Simulation summary

V_O defect in amorphous InGaZnO4 generated with a cooling rate of 270 K/ps (168-atom supercell, sample 3) was studied in HISS + transition-state theory with r2SCAN prefactors (remark: a learned potential made the glass; not checked against measurements; corrected for the glass's own relaxation), where its activation energy of the defect's diffusivity (charge +2, 100 to 400 °C) equals 1.41 eV and its log10 of the diffusivity's Arrhenius prefactor in cm²/s (charge +2, 100 to 400 °C) equals -0.8.